α-cristobalite SiO2(101) with 4.9 Si-CH3 per nm², surface O atom (bonded to 2 Si, and to Al of the adsorbate; 1.5 Å below the adsorbate-free surface's top heavy atom) beside intact adsorbed AlMe2Cl, coverage 0.61 per nm² by HSE06 ΔSCF on r2SCAN+rVV10 geometries (remark: its lab check passed, but had no case like this) -> O 1s XPS binding energy referred to the vacuum level of the surface before adsorption and calibrated to a single measured peak 537.79 eV, ΔBE(O 1s) vs. the substrate peak 1.04 eV
bare amorphous HfO2, surface O atom (bonded to 2 Hf; 0.5 Å below the surface's top heavy atom; one of 2 alike) by HSE06 ΔSCF on r2SCAN+rVV10 geometries (remark: its lab check passed, but had no case like this; one small patch, and a learned potential made the glass) -> O 1s ionization potential (IP, relative to vacuum, aligned to one experimental line) 534.52 eV, ΔBE(O 1s) vs. the substrate peak -1.10 eV
amorphous Al2O3 with 7.2 F per nm², surface O atom (bonded to 2 Al, and to Hf of the adsorbate; 1.7 Å below the adsorbate-free surface's top heavy atom) beside reacted HfCl4 (split into Cl3Hf (on F and O) and Cl (on Al)), coverage 0.90 per nm² by PBEsol ΔSCF on r2SCAN+rVV10 geometries (remark: its lab check passed, but had no case like this; one small patch, and a learned potential made the glass; the surface is metastable, as it has a lower form; other products may be lower) -> O 1s XPS binding energy referred to the vacuum level of the surface before adsorption and calibrated to a single measured peak 537.91 eV, ΔBE(O 1s) vs. the substrate peak 0.16 eV
InGaZnO4 (amorphous, 6.9 surface OH per nm²), surface O atom (bonded to H and 2 Zn, and to Mg of the adsorbate; 1.8 Å below the adsorbate-free surface's top heavy atom) beside the adsorbed product of the step O-H* + O-Mg(C5H5)* → (O)2Mg* + CpH (earlier: MgCp2 binds at O-H and loses Cp as CpH), surface concentration Γ = 0.86 nm⁻² by r2SCAN ΔSCF on r2SCAN+rVV10 geometries (remark: its lab check passed, but had no case like this; one small patch, and a learned potential made the glass; the surface is metastable, as it has a lower form; the product may have lower forms) -> O 1s XPS binding energy referred to the vacuum level of the surface before adsorption and calibrated to a single measured peak 537.20 eV, ΔBE(O 1s) vs. the substrate peak 2.65 eV, initial-state component of the O 1s binding energy shift with respect to the substrate line 1.29 eV, final-state relaxation term in BE(O 1s) − BE(substrate O 1s) 1.36 eV